Calculations on SrVHO2 in P4/mmm with r2SCAN shifted to the HSE06 gap yield a refractive index at long wavelengths of 2.19, an electronic permittivity of 4.81, a refractive index at 589 nm of 2.28, a birefringence at long wavelengths of 0.081, a birefringence at 589 nm of 0.082 and an onset of direct absorption at 1 per μm of 3.63 eV.
With r²SCAN, we obtain for Np2C3 (neptunium sesquicarbide) in I-43d (remark: metallic, and in good metals electrons carry most of the heat) a bulk over shear modulus of 1.35, a longitudinal sound speed of 4.34 km/s, a transverse sound speed of 2.65 km/s, a mean sound speed of 2.93 km/s, a Debye temperature of 362 K and a minimum lattice thermal conductivity of 0.93 W/(m K).
With r2SCAN+rVV10, we obtain for Cs2NaCl3 in Cmcm a field gradient Vzz (Na) of 0.25 ×10²¹ V/m², a field gradient's asymmetry (Na) of 0.40, a quadrupole coupling size (Na) of 0.624 MHz and a highest NQR line (Na) of 0.320 MHz.
Calculations on PrNi4B in P6/mmm with r²SCAN yield a mean Bader charge (Pr) of 1.48 e, a mean Bader charge (Ni) of -0.28 e and a mean Bader charge (B) of -0.35 e.
With r²SCAN, we obtain for KCrAlH6 in P-6m2 a mean electron mass of 0.57 electron masses.
With r²SCAN, we obtain for YScPd4Al2 in P-6m2 a unscreened plasma energy of free electrons of 4.88 eV, a least unscreened plasma energy over polarisations of 3.74 eV, a lowest plasmon of 12.74 eV, a plasmonic quality −ε1/ε2 at 633 nm of 0.48, a sunlight absorbed by an opaque piece of 38 % and a daylight through a 10 nm film of 48 %.
Calculations on Ta3MnB7 in Cmcm with r²SCAN yield an elastic constant (C44) of 217 GPa, an elastic constant (C55) of 238 GPa and an elastic constant (C66) of 222 GPa.
Calculations on Sc2Pd2Al3 in C2/m with r²SCAN yield a plasma frequency of 3.93 eV, a rms Fermi velocity of 4.23 ×10⁵ m/s, a resistivity times mean free path of 15.2 ×10⁻¹⁶ Ω m², a lowest plasma frequency of 2.84 eV, a highest plasma frequency of 4.50 eV and a resistivity times mean free path along best axis of 12.0 ×10⁻¹⁶ Ω m².
With r2SCAN+U shifted to the HSE06 gap, we obtain for CaCrSi4O10 in P4/ncc an onset of direct absorption at 1 per μm of 5.01 eV, a theoretical onset above band gap of 0.56 eV, an onset of direct absorption at 10 per μm of 5.95 eV, a direct absorption at 589 nm of 0.00 per μm and an efficiency of an ideal solar cell 0.5 μm thick by direct absorption of 0.0 %.
With r²SCAN, we obtain for CePa2O7 in R-3m an electrons per atom (filled shells, Ce 5d) of 1.3, a band centre from the valence band top (filled shells, Ce 5d) of -3.22 eV, an electrons per atom (filled shells, Ce 4f) of 0.9, a band centre from the valence band top (filled shells, Ce 4f) of -1.65 eV, an electrons per atom (filled shells, Pa 6d) of 1.5 and a band centre from the valence band top (filled shells, Pa 6d) of -3.15 eV.
With r²SCAN, we obtain for olivine-type NaGdGeO4 a mean electron mass of 0.49 electron masses.
Calculations on Ni9Se8 in Fm-3m with r²SCAN yield a log moment slope with log volume of 0.38 and a hydrostatic bulk modulus of 89.8 GPa.
With HSE, we obtain for Li3Sc3TiS8 in R-3m a theoretical least direct gap of 1.87 eV and a theoretical band gap with spin-orbit coupling of 1.83 eV.
Calculations on C12H10Cl3N2Sb in P-1 with r2SCAN+rVV10 yield an electron mass (at 10° from a) of 1.9 m_e and an electron mass (at 11° from the normal to the ac plane) of 4.1 m_e.
Calculations on TaNb2Pd in Cmmm with r²SCAN yield a quadrupole coupling size (Nb) of 33.2 MHz, a highest NQR line (Nb) of 5.52 MHz, a field gradient Vzz (Pd) of -4.65 ×10²¹ V/m², a field gradient's asymmetry (Pd) of 0.05, a quadrupole coupling size (Pd) of 74.2 MHz and a highest NQR line (Pd) of 22.2 MHz.
With HSE, we obtain for Ba2SiSe2S2 in P21/m a theoretical least direct gap of 3.82 eV and a theoretical band gap with spin-orbit coupling of 3.67 eV.